When monoclinic LaCuMgSe3 (space group P21/m) is calculated with DFT-r2SCAN, the formation energy is -1.51 eV/atom.

When tetragonal Y3Cu2 (space group P4/mbm) is calculated with DFT-r2SCAN, the formation energy is -0.15 eV/atom.

When orthorhombic LaZnSi (space group Pmmm) is calculated with DFT-r2SCAN, the formation energy is -0.70 eV/atom.

We ran DFT-r2SCAN on hexagonal Pt6AgAuB2 (space group P6/mmm) and found that its formation energy is -0.21 eV/atom.

We ran DFT-r2SCAN on monoclinic Au6Zn2Sn (space group C2/m) and found that its formation energy is -0.08 eV/atom.

When monoclinic H3O2 (space group C2/c) is calculated with r2SCAN+rVV10, the formation energy is -0.86 eV/atom.

We ran r2SCAN+rVV10 on monoclinic Tl2MnNp2S6 (space group C2/m) and found that its formation energy is -1.30 eV/atom.

When tetragonal YScAl (space group I4mm) is calculated with DFT-r2SCAN, the formation energy is -0.27 eV/atom.

We ran r2SCAN+rVV10 on triclinic SrSe4Br6 (space group P-1) and found that its formation energy is -0.67 eV/atom.

We ran DFT-r2SCAN on monoclinic Y8RhZn2 (space group C2/m) and found that its formation energy is -0.28 eV/atom.

When LaPdSi2 (space group Cmcm) is calculated with DFT-r2SCAN, the formation energy is -0.90 eV/atom.

When trigonal ZrTiCSe (space group P-3m1) is calculated with DFT-r2SCAN, the formation energy is -1.28 eV/atom.

When monoclinic K2Fe2NpO6 (space group Cm) is calculated with r2SCAN+U, the formation energy is -2.15 eV/atom.

We ran DFT-r2SCAN on CaRhSn2 (space group Cmcm) and found that its formation energy is -0.70 eV/atom.

When tetragonal RhPd12Au3 (space group P4/mmm) is calculated with DFT-r2SCAN, the formation energy is -0.03 eV/atom.

We ran DFT-r2SCAN on rhombohedral Ca3YAl8 (space group R3m) and found that its formation energy is -0.41 eV/atom.